First-principles data

Compound	System	Theory	Remark	O K-edge NEXAFS onset shift referenced to the same atom without the defect [eV]	O K-edge XANES centroid shift (same atom, with defect minus without) [eV]
InGaZnO4 quenched into the amorphous state at 270 K ps⁻¹	O atom (neighbours Zn at 1.89 Å (which has 4 O), Zn at 1.95 Å (5 O), In at 2.02 Å (5 O); 3.09 Å from the defect) at an O vacancy (charge +2; the missing O was bonded to 1 In, 1 Ga and 2 Zn; nearest metals In at 2.4 Å, Zn at 2.4 Å, Ga at 2.6 Å, Zn at 3.0 Å and Zn at 3.2 Å)	r2SCAN with a full core hole	such values missed their lab check; a learned potential made the glass	-0.43	-0.17